orthorhombic Ca$_4$TeSF$_4$ [Cmmm]
functional: r2SCAN meta-GGA
mean S–neighbor distance (20 nearest neighbors): 3.516 angstrom